DFT results

* wurtzite BeO, interstitial H atom (H_i), C3v-symmetric defect, net charge -1: RPBE at r2SCAN's lattice ⟨d(H–Be)⟩ over 3 Be neighbors of the defect H 1.435 angstrom